DFT results

1. Ag2ZnSiS2Te2 (space group C2): r2SCAN meta-GGA median energy of optical transitions 4.864 eV
2. α-YSF (space group #129): r2SCAN meta-GGA median energy of optical transitions 6.591 eV
3. Sr₂HfPtO₆ (space group #225): r2SCAN meta-GGA median energy of optical transitions 7.490 eV
4. cubic antiperovskite Ca3GeO (space group Pm-3m), +2% biaxial strain in the (001) plane: HSE12s (remark: doubtful) median energy of optical transitions 2.746 eV